*CCHCH(O)CH2CC + *O → *CCCH2CH(O)CC + *OH on W(110) was studied in harmonic transition-state theory on optB88-vdW//rev-vdW-DF2 (remark: the same calculation in rev-vdW-DF2 missed its lab check on barriers), where its base-10 logarithm of the per-site forward rate constant in s⁻¹ at 200 °C and unit coverages equals -6.8, its base-10 logarithm of the per-site forward rate constant in s⁻¹ at 300 °C and unit coverages equals -3.2, its base-10 logarithm of the per-site forward rate constant in s⁻¹ at 400 °C and unit coverages equals -0.7 and its base-10 logarithm of the per-site reverse rate constant in s⁻¹ at 300 °C and unit coverages equals 6.7.

Within ωB97M-V/SMD//B3LYP-D4 with 12 explicit outer waters, aqueous [Fe(NH3)2(H2O)4]²⁺ (octahedral, quintet) is found to have a sum of IAO charges on the outer-shell water molecules of 0.38 e.

Within PBE0-D3(BJ)/SMD//B3LYP-D4, the aqueous cleavage of the Si-As bond of SiH2(OH)-AsH2 (a cluster model of arsenic-doped silicon) by water (3 further explicit waters, in pure water, direct path with no adduct) (remark: this method missed its lab check) is found to have a ΔG of the reactant complex vs. separated reactants (25 °C) of 9.7 kJ mol⁻¹, a Gibbs free energy of the first transition state (Si–O formation, Si–As cleavage and H transfer) relative to the separated reactants at 25 °C of 76.5 kJ mol⁻¹, a free energy at 25 °C of the bond-cleaved intermediate with a new group on the centre, relative to the isolated reactants of 48.3 kJ mol⁻¹ and a product-complex free energy at 25 °C, referenced to the free reactants of -49.8 kJ mol⁻¹.

Within HSE06 + Boltzmann transport with a constant mean free path, YPtSn (Pnma) (r2SCAN structure, axes b < a < c) (remark: the same calculation in r2SCAN missed its lab check; a component's sign depends on the scattering that is assumed; so anisotropic that a polycrystal's value can lie far from the mean) is found to have an ordinary low-field Hall coefficient RH for B ∥ a at 295 K (negative for electrons) of 5.71 ×10⁻¹⁰ m³/C, an ordinary Hall coefficient for B ∥ b and ωcτ ≪ 1 at 295 K (RH < 0 for electrons) of -1.59 ×10⁻¹⁰ m³/C, a 295 K low-field ordinary Hall coefficient (B along c, electrons negative, holes positive) of 3.01 ×10⁻¹⁰ m³/C and an orientationally averaged weak-field ordinary Hall coefficient at 295 K of 2.38 ×10⁻¹⁰ m³/C.

Within optB88-vdW//rev-vdW-DF2, WF* + * → W* + F* on Si-terminated tetragonal WSi2(112), with * a surface site (remark: this method puts whole depositions too far uphill) is found to have a reaction energy E_rxn, non-interacting separate adsorbates of 0.48 eV.

atomic Cl adsorbed on Rh(211) was studied in rev-vdW-DF2, where its ΔZPVE on adsorption equals 0.03 eV, its sum of net atomic Bader charges over the adsorbate equals -0.39 e, its work-function difference between the surface with and without the adsorbate, one adsorbate per 1.07 nm² equals 0.22 eV and its upper end of the adsorbate's harmonic vibrational spectrum equals 263 cm⁻¹.

Within ωB97M-V without VV10//ωB97X-D3(BJ), gaseous SiO(OH) (name: hydroxooxosilicon) (remark: not checked against measurements) is found to have an average static electronic dipole polarizability of 5.32 Å^3.

An O atom (in CH4O2S, which has no bond to the surface; bonded to S) of reacted MeSO3H (split into CH4O2S (with no bond to the surface) and O (on Si)) on Si(100)-(2×1), with one OH and one H on each dimer, and every OH on the same side of the row (coverage 0.85 per nm²) was studied in PBEsol ΔSCF on r2SCAN+rVV10 geometries (remark: its lab check passed, but had no case like this; other products may be lower), where its O 1s binding energy (referenced to the vacuum level of the adsorbate-free surface, calibrated to one measured line) equals 535.44 eV.

the gas-phase dissociation GeH3Ph → GeH2Ph + H was studied in r2SCAN-D4//ωB97X-D3(BJ) (remark: not checked against measurements), where its 0 K bond dissociation energy equals 3.37 eV.

The reaction [C2H3O2]* + Hf(OiPr)4 → OiPr* + [C2H3O2]Hf(OiPr)3 (Hf(OiPr)4 = tetraisopropoxohafnium) at a full inhibitor layer of acetic acid (bound by AcOH + OH* → C2H3O2* + H2O; 3.4 per nm²) on amorphous SiO2 film surface with an areal OH density of 4.1/nm² (1.45 nm² cell) was studied in rev-vdW-DF2//r2SCAN+rVV10 (remark: not checked against measurements; one patch of a glass that a learned potential made; the slab has a lower form), where its adsorbed-product state energy with respect to the isolated reactants equals -1.36 eV and its overall reaction energy, separated reactants to separated products equals -0.22 eV.

Within scalar-relativistic ωB97M-V, an isolated neutral Fe–As atom pair (lowest electronic state found, classical scattering by the repulsive part of the potential, by centre-of-mass energy) (remark: not checked against measurements) is found to have a σMT(E = 100 eV) of 3.66 Å², a σMT(E = 300 eV) of 2.29 Å², a σMT(E = 1000 eV) of 1.21 Å² and a σMT(E = 3000 eV) of 0.607 Å².

A Zn atom (bonded to 3 O at 1.89 Å) in low-density non-crystalline InGaZnO4 (mass density 5.24 g/cm³) (defect-free, quenched sample 4) was studied in LAK on r2SCAN geometries (remark: such values missed their lab check; a learned potential made the glass), where its C_Q(⁶⁷Zn) equals 56.8 MHz.